Computed values

monoclinic Cu2SiSe3 (space group Cc) (ε_biax = -2.4% in the (010) plane) was studied in r²SCAN, where its directionally averaged hole effective mass (harmonic mean) equals 0.335 m_e, its strain energy equals 10.27 meV/atom and its average in-plane stress (σxx + σyy)/2 (tensile > 0) equals -3.287 GPa.
LiNbO3-type MgTiO3 (ε_biax = -1% in the (0001) plane) was studied in r²SCAN+rVV10, where its directionally averaged hole effective mass (harmonic mean) equals 1.825 m_e, its strain energy equals 2.564 meV/atom and its average in-plane stress (σxx + σyy)/2 (tensile > 0) equals -4.103 GPa.
zinc blende MgSe (space group F-43m) ([001], [110] shear strain component = +3.38%) was studied in WC, where its directionally averaged hole effective mass (harmonic mean) equals 0.506 m_e.
hexagonal ordered Si0.5Ge0.5 (space group P-6m2) (ε_biax = -1.5% in the (10-10) plane) was studied in TASK, where its directionally averaged hole effective mass (harmonic mean) equals 0.203 m_e.
Within HLE16, K3SbO4 (space group Imm2) is found to have a directionally averaged hole effective mass (harmonic mean) of 4.846 m_e.
tetragonal MgGeO2 (space group I4mm) was studied in rev-vdW-DF2, where its directionally averaged hole effective mass (harmonic mean) equals 1.023 m_e.
trigonal cesium cerium iodide Cs2CeI6 (space group P-3m1) was studied in GGA-PBEsol, where its directionally averaged hole effective mass (harmonic mean) equals 0.899 m_e.
Within mBEEF, cubic cesium sodium ytterbium iodide Cs2NaYbI6 (space group Fm-3m) (remark: doubtful) is found to have a directionally averaged hole effective mass (harmonic mean) of 1.192 m_e.
SiSe2 (space group Ibam) (+0.75% uniaxial strain along [100]) was studied in r²SCAN+D3(BJ) (remark: doubtful: it relaxed to a cell whose proportions differ from the given one's by over 8%), where its directionally averaged hole effective mass (harmonic mean) equals 1.310 m_e, its strain energy equals 0.019 meV/atom and its uniaxial stress σ (positive in tension) equals 0.041 GPa.
Ba3Sc2Bi4 (space group C2/m) (+0.75% biaxial strain in the (100) plane) was studied in r²SCAN, where its directionally averaged hole effective mass (harmonic mean) equals 0.549 m_e, its strain energy equals 0.445 meV/atom and its average in-plane stress (σxx + σyy)/2 (tensile > 0) equals 0.325 GPa.
Within optB88-vdW, rhombohedral CS14 (space group R-3m) (at a pressure of 0.5 GPa) is found to have a directionally averaged hole effective mass (harmonic mean) of 3.219 m_e.
Within vdW-DF2, triclinic BaAg2SnSe3Te (space group P1) (remark: doubtful: the gap is so narrow that the bands may be inverted) is found to have a directionally averaged hole effective mass (harmonic mean) of 0.393 m_e.